Rb2VCl4 in I4/mmm | r²SCAN+U+rVV10 | average net Bader charge per Rb atom 0.87 e | average net Bader charge per V atom 1.45 e | average net Bader charge per Cl atom -0.80 e
AcSi7P10 in P1 | r²SCAN | mean energy of the filled phosphorus 3p states measured from the Fermi level -4.71 eV
TbDyAg2S4 in Cmm2 | HSE (remark: 4f levels left out) | computed bandgap energy 2.22 eV
Y2RhAs2 in P6_3/mmc | r²SCAN | Y-site Vzz -0.97 ×10²¹ V/m² | electric field gradient asymmetry η at the yttrium nucleus 0.00 | Rh-site Vzz 3.76 ×10²¹ V/m² | electric field gradient asymmetry η at the rhodium nucleus 0.00
LaRh2Ga2 in I4/mmm | r²SCAN | Ga-site Vzz 1.70 ×10²¹ V/m² | electric field gradient asymmetry η at the gallium nucleus 0.00 | modulus of the gallium nuclear quadrupole coupling e²Qq/h 7.05 MHz | position of the highest-frequency peak in the gallium NQR spectrum 3.52 MHz
RbAg2Sc3Te6 in C2/m | r²SCAN+rVV10 | E_form -1.11 eV/atom
Ga4Bi3As in P-43m | r²SCAN+rVV10 (remark: metallic, and in good metals electrons carry most of the heat) | ratio of bulk modulus to shear modulus 1.80 | longitudinal elastic wave velocity (vl) 3.53 km s⁻¹ | shear sound velocity 1.99 km s⁻¹ | average sound velocity 2.22 km s⁻¹ | Debye temperature 215 K | κph,min 0.44 W/mK
Ca2RhIrSi2 in Ibam | r²SCAN | D(EF) 0.44 per eV per atom
PtSO4 in Cc | r²SCAN+rVV10 shifted to the HSE06 gap | long-wavelength limit of the optical refractive index n∞ 1.87 | high-frequency dielectric constant 3.48 | index of refraction at 589 nm 1.91 | zero-frequency electronic birefringence Δn(0) 0.173 | birefringence Δn at 589 nm 0.199 | Abbe number 29
Au7GaGe2 in Cmmm | r²SCAN | (ρλ)_max (worst transport axis) 21.5 ×10⁻¹⁶ Ω m²
Hf5MnCo4 in P4/mmm | r²SCAN+SOC | local orbital moment on Mn for spin quantisation along the c axis -0.004 Bohr magnetons | Mn orbital magnetic moment (spin quantization axis along a) 0.003 Bohr magnetons
VPtGa in P2_1/m | r²SCAN | average Bader volume of V 10.8 Å³ | average Bader volume of Pt 20.4 Å³ | average Bader volume of Ga 12.6 Å³